{"compound": "wurtzite AlN", "system": "Hf–Li defect pair (Hf_Al–Li_Al), charge +1, spin 1, about Cs symmetry, nucleus: N with 3 Al at 1.89 to 1.91 Å and 1 Li at 2.14 Å, with the most spin, mean of 2 alike", "method": "HSE06", "p-projected spin magnetization within the atom's PAW sphere [electrons]": 0.501}
{"compound": "(001)-oriented fluorinated monoclinic HfO₂ with 7.6 bridging F per nm², then modified by 0.9 exchanges per nm² of O for 2 F", "system": "recoil ejection of HfF from the surface, 16.03 eV recoil of HfF as a whole along the outward surface normal, with 3 Hf-O and 3 Hf-F bonds to the surface and Hf 1.70 Å below the highest atom, 1.06 nm² cell, 0 K, single trajectory", "method": "r2SCAN molecular dynamics", "remark": "may be off, as the trajectory didn't conserve energy well", "potential energy gained by the system at time 14.47 fs [eV]": 1.36, "potential energy gained by the system at time 26.7 fs [eV]": 2.47, "potential energy gained by the system at time 41.57 fs [eV]": 3.81, "potential energy gained by the system at time 59 fs [eV]": 5.87, "potential energy gained by the system at time 82.78 fs [eV]": 7.27, "potential energy gained by the system at time 107.59 fs [eV]": 8.14}
{"compound": "MgO", "space_group": "Fm-3m", "system": "Nb dopant on a Mg site (Nb_Mg), net spin moment: 2 μB for charge +1, 3 μB for charge 0", "method": "r2SCAN", "remark": "the carrier changes its orbital on the way; from an extrapolated curve; such barriers missed their lab check, and real ones can be far lower", "classical hole-capture energy barrier from the crossing of the configuration-coordinate curves, initial charge 0 [eV]": 1.46}
{"compound": "Hf/Mg(0001) (single adatom)", "method": "r2SCAN+rVV10", "remark": "this method missed its lab check on metal adatoms; the adatom is partly embedded, or the surface buckles under it", "E_ads (vs. isolated atom, negative = bound) [eV]": -2.542}
{"compound": "amorphous InZnO_x (In/Zn = 1/5)", "system": "O atom (bonded to 1 In and 3 Zn; 2.91 Å from the defect) at interstitial H (charge -1; as a hydroxyl; nearest metals Zn at 2.4 Å, Zn at 2.5 Å, Zn at 2.7 Å, Zn at 2.8 Å and Zn at 2.8 Å)", "method": "LAK on r2SCAN geometries", "remark": "such values missed their lab check; a learned potential made the glass; it may ionize in a larger cell; metals trap two of the electrons, and in HSE06 such forms are almost never as stable as charge +1", "¹⁷O C_Q [MHz]": -2.20}
{"compound": "Sn_3 on clean Ge(100)-p(2×2) with buckled dimers", "system": "no chemical reaction with the support", "method": "rev-vdW-DF2", "remark": "the same calculation in r2SCAN+rVV10 missed its lab check; the flat form isn't level", "energy change on going from the flat-lying to the heaped or upright form [eV]": 1.58}
{"compound": "gaseous Cu(hfac)2", "system": "name: bis(hexafluoroacetylacetonato)copper", "method": "G0W0@ωB97X-D3(BJ)//ωB97X-D3(BJ)", "remark": "not checked against measurements", "binding energy of occupied level 13, counted from the highest, with levels of like energy grouped [eV]": 14.0, "binding energy of occupied level 14, counted from the highest, with levels of like energy grouped [eV]": 14.3, "binding energy of occupied level 15, counted from the highest, with levels of like energy grouped [eV]": 14.4, "binding energy of occupied level 16, counted from the highest, with levels of like energy grouped [eV]": 14.8, "binding energy of occupied level 17, counted from the highest, with levels of like energy grouped [eV]": 15.0, "binding energy of occupied level 18, counted from the highest, with levels of like energy grouped [eV]": 15.0}
{"compound": "HfZrO₄", "space_group": "Pc", "system": "Al–Si defect pair (Al_Zr–Si_Hf), polar orthorhombic phase, Hf and Zr in alternate (001) planes, charge 0, spin 1/2, about C1 symmetry, nucleus: Zr with 7 O at 2.03 to 2.33 Å, 3.58 Å from the atom with the most spin", "method": "PBEsol on HSE06 geometries", "remark": "a lower, rearranged state exists; the isotropic part lacks core polarization", "⁹¹Zr dipolar hyperfine term T (A∥ = a_iso + 2T) [MHz]": -0.28}